Calculated properties

## MoSeTe [P63mc], sheet, 2 layers
HSE06@PBE results
remark: doubtful
ionisation energy: 4.3 eV

## CuPt-ordered AsGa2P(11-20), 3.9 Å slab
PBE+D3(BJ) results
ionisation energy: 5.4 eV